With PBE0-D3(BJ)//ωB97X-D3(BJ), we obtain for the gas-phase dissociative ionization e⁻ + TMDSO → CH3SiH(O)CH3⁺ (rearranged) + SiHMe2 + 2 e⁻ (parent molecule: 1,1,3,3-tetramethyldisiloxane) (remark: not checked against measurements) a thermochemical onset at 0 K of 10.66 eV.

With CCSD(T)//ωB97X-D3(BJ), we obtain for the gas-phase electron-impact dissociative ionization BH(CO) + e⁻ → H⁺ + B(CO) + 2e⁻ (remark: not checked against measurements) a thermochemical onset at 0 K of 17.95 eV.

With PBE0-D3(BJ)//ωB97X-D3(BJ), we obtain for PF3⁻ formation from RhCl(PF3) by gas-phase DEA with loss of neutral RhCl (remark: not checked against measurements; a ground state's spin is unsure) a thermochemical onset at 0 K of 2.11 eV.

With r²SCAN-D4//ωB97X-D3(BJ), we obtain for the SnH2⁻ + F dissociation channel of electron attachment to an isolated SnH2F molecule (remark: not checked against measurements) a thermochemical onset at 0 K of 2.72 eV.

Calculations on fragmentation of a free CoH molecule into atomic cobalt and the H⁻ anion upon electron capture with CCSD(T)//ωB97X-D3(BJ) (remark: not checked against measurements; spin-contaminated) yield a thermochemical onset at 0 K of 1.98 eV.

Calculations on the gas-phase dissociative ionization e⁻ + MoCp2F2 → MoCpF2 + Cp⁺ + 2 e⁻ with B2GP-PLYP-D3(BJ)//ωB97X-D3(BJ) (remark: not checked against measurements; a ground state's spin is unsure) yield a thermochemical onset at 0 K of 11.11 eV.

Calculations on the gas-phase dissociative ionization e⁻ + ScCl2(OMe) → ScCl(OMe) + Cl⁺ + 2 e⁻ with ωB97M-V//ωB97X-D3(BJ) (remark: not checked against measurements) yield a thermochemical onset at 0 K of 18.22 eV.

Calculations on dissociative ionization of gaseous C2HF5 by electron impact to give CF3 + CHF2⁺ + 2 e⁻ (parent molecule: pentafluoroethane) with ωB97M-V//ωB97X-D3(BJ) yield a thermochemical onset at 0 K of 12.73 eV.

Calculations on the gas-phase dissociative ionization e⁻ + SbH2(OMe) → SbH(OMe)⁺ + H + 2 e⁻ with CCSD(T)//ωB97X-D3(BJ) (remark: not checked against measurements) yield a thermochemical onset at 0 K of 10.40 eV.

Calculations on the CF3⁻ + O dissociation channel of electron attachment to an isolated CF3O molecule (parent molecule: trifluoromethoxy radical) with ωB97M-V//ωB97X-D3(BJ) (remark: not checked against measurements) yield a thermochemical onset at 0 K of 2.45 eV.

Calculations on the gas-phase DEA reaction ReO2F3 + e⁻ → ReO2F2 + F⁻ with r²SCAN-D4//ωB97X-D3(BJ) (remark: not checked against measurements) yield a thermochemical onset at 0 K of 1.15 eV.

With B2GP-PLYP-D3(BJ)//ωB97X-D3(BJ), we obtain for the gas-phase dissociative electron attachment e⁻ + RuOF4 → RuF4 + O⁻ (remark: not checked against measurements) a thermochemical onset at 0 K of 2.57 eV.

Calculations on the gas-phase ion-pair formation e⁻ + NbF2Cl3 → NbF2Cl2⁺ + Cl⁻ + e⁻ with B2GP-PLYP-D3(BJ)//ωB97X-D3(BJ) (remark: not checked against measurements) yield a thermochemical onset at 0 K of 7.75 eV.

With r²SCAN-D4//ωB97X-D3(BJ), we obtain for the gas-phase dissociative ionization e⁻ + WCl3Br → WCl2Br + Cl⁺ + 2 e⁻ (remark: not checked against measurements) a thermochemical onset at 0 K of 17.07 eV.

Calculations on the gas-phase ion-pair formation e⁻ + AlCl3(thf) → AlCl3⁻ + THF⁺ + e⁻ (thf: tetrahydrofuran) with B2GP-PLYP-D3(BJ)//ωB97X-D3(BJ) (remark: not checked against measurements) yield a thermochemical onset at 0 K of 9.65 eV.

With r²SCAN-D4//ωB97X-D3(BJ), we obtain for the gas-phase ion-pair formation e⁻ + SiH3(OiPr) → SiH2(OiPr)⁺ + H⁻ + e⁻ (remark: not checked against measurements) a thermochemical onset at 0 K of 9.95 eV.